Simulation summary

Calculations on Na6AsPS8 in Pm with r2SCAN meta-GGA yield a formation energy of -0.95 eV/atom.
With DFT (PBEsol), we obtain for V2SrBa2O8 in R-3m a formation energy of -2.94 eV/atom.
With MACE-MPA-0 (machine-learned potential), we obtain for La5SiTe4 in I4/m a formation energy of -1.48 eV/atom.
With PET-OMat-S (machine-learned potential), we obtain for thorium tetrachloride (ThCl4) in I41/a a formation energy of -2.39 eV/atom. Measurements on it find a formation enthalpy of -1186.8 kJ/mol (tetragonal, 298 K).
Calculations on CuIrS2 in P21/m with r2SCAN meta-GGA yield a formation energy of -0.39 eV/atom.
With r2SCAN meta-GGA, we obtain for Sc4PS4 in I4/m a formation energy of -2.06 eV/atom.
Calculations on Ti6P2O in C2/m with WC yield a formation energy of -1.44 eV/atom.
With PET-MAD-S 1.6 (machine-learned potential), we obtain for ordered Hf0.5Zr0.5TiAs in Cmcm a formation energy of -1.06 eV/atom.
Calculations on GaCu2Ni3 in Cmmm with OFR2 (remark: doubtful: it includes the strain energy of another functional's geometry) yield a formation energy of -0.17 eV/atom.
With r2SCAN meta-GGA, we obtain for WMo7Ta in Imm2 a formation energy of -0.07 eV/atom.
Calculations on Pb5Sc4Ge3 in Cm with DFT (PBEsol) yield a formation energy of -0.34 eV/atom.
With SevenNet-0 (machine-learned potential), we obtain for Ga2MoTi2 in P4/mbm a formation energy of -0.45 eV/atom.
Calculations on TiRb2Br4Cl2 in I4/mmm with DFT (PBEsol) yield a formation energy of -1.73 eV/atom.
With DFT-LDA, we obtain for CsMo3S3 in P63/m (remark: doubtful: it includes the strain energy of another functional's geometry) a formation energy of -1.03 eV/atom.
With HSE06 hybrid DFT, we obtain for Hf6B3N2 in C2/m (remark: doubtful: it includes the strain energy of another functional's geometry) a formation energy of -1.08 eV/atom.
With DFT (PBEsol), we obtain for InCu5Au6 in P2/m a formation energy of -0.06 eV/atom.